An inhibitor layer of (dimethylamino)trimethylsilane (bound by SiMe3(NMe2) + H* → SiC3H9* + C2H7N) on amorphous Ta2O5 with 4.7 OH per 100 Å² of surface (simulation cell cross-section 1.27 nm²) was studied in r2SCAN+rVV10 (remark: this method missed its lab check on layers' densities and losses; one patch of a glass that a learned potential made; the slab has a lower form), where its maximum coverage before sites run out or added molecules gain over 0.9 eV less than the first equals 3.9 molecules per nm². Within r²SCAN, an ordered alloy with aluminum at a site fraction x = 1/4 on the gallium sublattice of gallium arsenide in F-43m (neutral Ga3AlAs4 supercell, space group P-43m) is found to have an average lattice parameter a referred to the host unit cell of 5.672 Å and a ΔV per Al atom vs. the undoped host of 0.2 Å³. A surface Ir atom (bonded to H and 9 Ir; level with the adsorbate-free surface's top heavy atom; one of 2 alike) beside reacted SiH4 (split into SiH (on Ir) and 3 × H (on Ir)) on pristine Ir(111) (adsorbed at a surface density of 0.98 × 10¹⁴ per cm²) was studied in r2SCAN ΔSCF on r2SCAN+rVV10 geometries (remark: its lab check passed, but had no case like this; other products may be lower), where its iridium 4f7/2 electron binding energy below the Fermi level after calibration against a single experimental peak equals 60.35 eV, its Ir 4f7/2 CLS relative to the substrate component equals -0.46 eV, its initial-state contribution to the Ir 4f7/2 core-level shift relative to the substrate peak equals -0.46 eV and its final-state term of ΔE_B(Ir 4f7/2) relative to the substrate peak equals 0.00 eV. the gas-phase dissociative electron attachment e⁻ + WCl5(OiPr) → WCl5 + OiPr⁻ was studied in PBE0-D3(BJ)//ωB97X-D3(BJ) (remark: not checked against measurements), where its E_th (thermochemical, 0 K) equals 1.24 eV. A C atom (bonded to 3 H and Si; one of 3 alike) of intact adsorbed trimethyl(pyrrolidino)silane on pristine Ru(0001) (adsorbed at a surface density of 0.99 × 10¹⁴ per cm²) was studied in r2SCAN ΔSCF on r2SCAN+rVV10 geometries (remark: not checked against measurements), where its initial-state part of the C 1s shift (relative to C bonded to 3 H and Si in gaseous SiMe3(NC4H8), after adding the adsorbate-free surface's work function) equals 1.93 eV. Within scalar-relativistic r2SCAN, a free pair of neutral copper and rubidium atoms (lowest state found, E_int/V_nn, with V_nn the nuclear repulsion energy) (remark: not checked against measurements) is found to have a V(r)/[Z₁Z₂e²/(4πε₀r)] at a separation of 1.2 Å of 0.00349, a V(r)/[Z₁Z₂e²/(4πε₀r)] at a separation of 1.3 Å of 0.00242, a V(r)/[Z₁Z₂e²/(4πε₀r)] at a separation of 1.4 Å of 0.00166, a V(r)/[Z₁Z₂e²/(4πε₀r)] at a separation of 1.5 Å of 0.00112, a V(r)/[Z₁Z₂e²/(4πε₀r)] at a separation of 1.6 Å of 0.000742 and a V(r)/[Z₁Z₂e²/(4πε₀r)] at a separation of 1.8 Å of 0.000290. the gas-phase reaction Ru(C2H5)Cp(CO)2 + Si(OH)(NH2)3 → Ru(OSi(NH2)3)Cp(CO)2 + C2H6 (second reactant: a molecular model of a silanol on nitride; surface modeled: silicon nitride) was studied in ωB97M-V//ωB97X-D3(BJ) (remark: not checked against measurements), where its enthalpic barrier at 298 K from infinitely separated reactants along the singlet reaction path equals 200.8 kJ mol⁻¹. Within r²SCAN, a vacancy–B defect pair (V_Ga–B_Ga) in beta-gallium oxide (ground-state configuration along the migration path) (remark: a rival form or path lies close; not checked against measurements) is found to have a charge-state -3 relaxation volume, Fermi level pinned to the valence band edge of 1.3 Å³ and a relaxation volume for q = -3, E_F at the CBM of -20.4 Å³. the gas-phase dissociative ionization e⁻ + ZrCpF3 → ZrF3⁺ + Cp + 2 e⁻ was studied in ωB97M-V//ωB97X-D3(BJ) (remark: not checked against measurements), where its E_th (thermochemical, 0 K) equals 12.08 eV. Within r²SCAN, the interstitial-substitutional H-S pair (S on the Cu site) in copper in Fm-3m (cell with 108 lattice sites, defect–defect distance 3.19 Å, 3 bridging host atoms, H 6-fold coordinated to Cu) is found to have a V_rel(pair) − ΣV_rel(isolated defects) of 0.4 Å³, a largest shift in position of any host atom of 0.07 Å, a H Bader charge of -0.29 e, a minimum H-Cu distance of 1.80 Å, a S Bader charge of -0.75 e and a minimum S-Cu distance of 2.45 Å. An O atom (neighbours Ga at 1.86 Å (which has 4 O), Zn at 1.99 Å (5 O), Zn at 2.06 Å (5 O), In at 2.34 Å (6 O)) in amorphous InGaZnO4 with a low mass density of 5.24 g cm⁻³ (undefected host, quenched structure no. 5) was studied in LAK ΔSCF on r2SCAN geometries (remark: not checked against measurements; a learned potential made the glass), where its ΔE_B(O 1s) with respect to the pristine-film O average equals 0.05 eV. the reaction Rh(EtCp)(cod)* + O* → Rh(EtCp)* + cyclo[CH(O)CH2CH2CHCHCH2CH2CH]* on Rh(111) (cod: 1,5-cyclooctadiene) was studied in rev-vdW-DF2 (remark: this method puts whole depositions too far uphill), where its reaction energy with each species adsorbed separately equals -0.77 eV. Within HSE, charge-compensated Cd-doped tetragonal Hf0.5Zr0.5O2 (P42/nmc) with Cd on 3.12% of cation sites and vacancies on 1.56% of O sites (fully relaxed, single Zr16Hf15CdO63 SQS) (remark: the same calculation in r2SCAN+rVV10 missed its lab check) is found to have a mean static k value at fixed strain of 65.2, a smallest principal component of the clamped static dielectric tensor of 19.6, an intermediate principal low-frequency dielectric constant at constant strain, ionic plus electronic of 77.4 and a largest principal static dielectric constant at fixed strain of 98.7. Within r2SCAN+rVV10, SiHMe3 adsorbed on W(110), with half a layer of O in threefold hollows (2×1) (coverage 0.88 per nm², intact) is found to have a distortion energy of the surface on adsorption of 0.11 eV, an adsorbate contribution to the deformation energy of 0.13 eV, an interaction energy between the distorted adsorbate and distorted surface of -1.15 eV and a nonlocal dispersion contribution to the adsorption energy of -0.46 eV. The reaction O-H* + Ru(EtCp)2 → O-Ru(EtCp)* + EtCpH (Ru(EtCp)2 = bis(ethylcyclopentadienyl)ruthenium) at a full inhibitor layer of acetic acid (bound by AcOH + OH* → C2H3O2* + H2O; 0.7 per nm²) on methyl-terminated amorphous SiO2 with residual OH (2.8 Si-CH3 and 1.4 OH per nm²), a model of SiOCH (surface cell area 1.45 nm², p = 10 Pa) was studied in transition-state theory on ωB97M-V//r2SCAN+rVV10 (remark: not checked against measurements; one patch of a glass that a learned potential made; the slab may have a lower form; with estimated vibrations), where its lg(r_net / s⁻¹) per site, competing pathways excluded, T = 150 °C equals -25.1, its lg(r_net / s⁻¹) per site, competing pathways excluded, T = 250 °C equals -19.8 and its lg(r_net / s⁻¹) per site, competing pathways excluded, T = 350 °C equals -16.7. the aqueous oxidation of the Si-Si bond of SiH2-SiH2 in the ring SiH2(SiH2)3 (a cluster model of amorphous silicon) by H2O2 (+3 explicit H2O, 1 M etchant, 1-step oxidation) was studied in ωB97M-V/C-PCM//B3LYP-D4 (remark: this method missed its lab check), where its relative Gibbs energy of the pre-reactive complex (25 °C, separated reactants as zero) equals 27.8 kJ mol⁻¹, its Gibbs energy of the transition state relative to the separated reactants (2 Si-O bonds form, Si-Si breaks, O-O breaks and 3 H transfers, 25 °C) equals 125.0 kJ/mol and its G_rel of the product complex (25 °C, reference: infinitely separated reactants) equals -508.9 kJ mol⁻¹. the reaction Ni(EtCp)* → Ni* + (EtCp)* on Si-terminated NiSi2(111) was studied in harmonic transition-state theory on rev-vdW-DF2 (remark: this method missed its lab check on barriers), where its log10(k_1/s⁻¹), forward step, T = 200 °C equals 5.7, its log10(k_1/s⁻¹), forward step, T = 300 °C equals 6.9, its log10(k_1/s⁻¹), forward step, T = 400 °C equals 7.8 and its log10 of the reverse rate constant in s⁻¹ at 300 °C, per site at unit coverages equals 9.3. Within r2SCAN+rVV10, monoclinic P21/c Hf0.5Zr0.5O2 doped with 12.5% Sn on the cation sites (fully relaxed, single Hf14Zr14Sn4O64 SQS) (remark: not checked against measurements) is found to have a Hill average of the bulk modulus, K_H of 174 GPa and a Hill-averaged shear modulus of 90 GPa. Within RPBE//rev-vdW-DF2, Si-terminated PtSi(011) with adsorbed cyclo[CH2CH2CHCHCH2CHCHCH] (axes b < a < c) (remark: the same calculation in rev-vdW-DF2 missed its lab check; the surface itself rearranges) is found to have a formation energy relative to CH4(g) and H2(g) of 9.15 eV. the reactant complex of the gas-phase abstraction MoH2Cp2 + CH3 → MoHCp2 + CH4 (in the doublet electronic state) was studied in ωB97X-D3(BJ), where its Mo-H bond length (bond that breaks during the reaction) equals 1.67 Å, its Mo-H Mayer bond order (bond broken by the reaction) equals 0.84, its C-H internuclear distance for the bond formed in going from reactants to products equals 3.41 Å and its Mayer bond order (MBO) of the C–H bond created during the reaction equals 0.00. Within r2SCAN+rVV10 on r2SCAN geometries, an interstitial Cu atom in a-SiO2 with an OH:Si ratio of 1:6 (electron chemical potential at midgap) (remark: not checked against measurements; the glass is a bond-switching model) is found to have a ground-state charge state of 1 e. the gas-phase dissociation SbHMe2 → SbHMe + CH3 was studied in CCSD(T)//ωB97X-D3(BJ) (remark: not checked against measurements), where its BDE(0 K) equals 2.42 eV. N on Ge's site next to interstitial O in diamond-cubic Ge in Fd-3m (in its lowest form at each charge) was studied in DD-r2SCAN, where its charge-state +1 relaxation volume, Fermi level pinned to the valence band edge equals -11.8 Å³, its relaxation volume for q = +1, E_F at the CBM equals -4.0 Å³, its lower bound over defect orientations of the formation energy change per unit tensile biaxial strain in the (001) plane, charge +1, Fermi level at VBM equals 57 meV/%, its maximum dE_f/dε over defect orientations for biaxial tensile strain in the (001) plane, q = +1, E_F at the VBM equals 77 meV/%, its rate of change of the formation energy with uniaxial-stress tensile strain along [110], q = +1, Fermi energy at the valence band edge, lowest value over orientations equals -4 meV/% and its strain coefficient of the formation energy (tension positive) for uniaxial loading along [110] with free lateral relaxation, most positive over orientations, charge +1, Fermi level at E_V equals 73 meV/%. Within r2SCAN+rVV10//rev-vdW-DF2, the (103) facet of niobium trialuminide in I4/mmm (outer planes as cut: Al/Al/Nb/Al at depths of 0.0/0.6/1.2/1.7 Å, axes: 3.8 × 3.8 × 8.6 Å) (remark: not checked against measurements) is found to have a γ_surf (at mid-range chemical potentials) of 2.39 J/m². Co on Zn's site in wurtzite ZnO in P63mc (charge +1, spin 2, about Cs symmetry, nucleus: Co with 4 O at 1.86 to 1.89 Å, part of the defect and with the most spin) was studied in r2SCAN on HSE06 geometries, where its Voronoi atomic spin population ρ equals 2.997 electrons. Within PBEsol at r2SCAN's lattice, a vacancy of Zr next to interstitial H in monoclinic ZrO2 in P21/c (charge -3, C1 symmetry) (remark: the structure may be metastable in r2SCAN) is found to have a length of the defect's H-O bond of 1.008 Å and a d(H···O) from the defect H to the closest acceptor it faces of 1.737 Å. Within RPBE, SiH4 adsorbed on the clean Mo(110) surface (molecular adsorption, coverage 0.89 nm⁻²) (remark: partly dissociated, with a bond stretched by over 18%; at best metastable, as a reacted form is lower in r2SCAN+rVV10) is found to have a shortest adsorbate–surface Si–Mo distance of 2.53 Å. perovskite CaTiO3 with 1 Sc_Ti and 1 Ta_Ti substitutions in 8 formula units (most stable configuration found, fully relaxed, P1 symmetry, pseudocubic a ≤ b ≤ c, clamped single-domain values at 0 K) was studied in r2SCAN+rVV10 with PBEsol's Born charges and ε∞ (remark: this method missed its lab check; the cell is polar, so this may be a frozen ferroelectric's response; r2SCAN+rVV10 overestimates undoped CaTiO3's permittivity), where its smallest eigenvalue of the static dielectric tensor equals 94.7, its second-largest eigenvalue of the total (electronic + ionic) dielectric tensor equals 134 and its largest principal static dielectric constant equals 158. the Σ75 (7-51)[11-2] symmetric tilt grain boundary in fluorite CoSi2 was studied in r²SCAN (remark: may include another fault beside the boundary; a lower structure may exist; may depend on the cell's size), where its radius of the largest interstitial hole, to the nearest nucleus equals 2.47 Å. Within PBEsol + Boltzmann transport with a constant mean free path, In7SrK2 in Cmcm (r²SCAN geometry, a < b < c setting) (remark: the same calculation in r2SCAN missed its lab check) is found to have an ordinary low-field Hall coefficient R_H for B ∥ a at 295 K (negative for electrons) of -7.31 ×10⁻¹⁰ m³/C, a 295 K ordinary Hall coeff. (low field, B along b, − for electrons, + for holes) of 12.5 ×10⁻¹⁰ m³/C, a R_H (ordinary, B → 0, B ∥ c, T = 295 K, negative if electron-like) of 7.62 ×10⁻¹⁰ m³/C and an orientationally averaged weak-field ordinary Hall coefficient at 295 K of 4.27 ×10⁻¹⁰ m³/C. Within LAK + Boltzmann transport with a constant mean free path, CdCoLa4 in F-43m (r2SCAN-optimized geometry) (remark: the same calculation in r2SCAN missed its lab check) is found to have an ordinary R_H at 295 K (low-field limit, negative if electron-like) of -12.1 ×10⁻¹⁰ m³/C. Within ωB97M-V//ωB97X-D3(BJ), gaseous BH2 (name: boron dihydride) (remark: a ground state's spin is unsure) is found to have a B-centred 2p character of the orbital holding the additional electron in the structurally relaxed anion of 100 % and a r.m.s. radius of the attached electron's orbital in the geometry-optimised anion of 2.2 Å.